Simulation summary

tetragonal ordered Hf$_{0.5}$Zr$_{0.5}$TiAs (No. 107), (110) face by DFT-r2SCAN -> surface energy γ 1.8 J m-2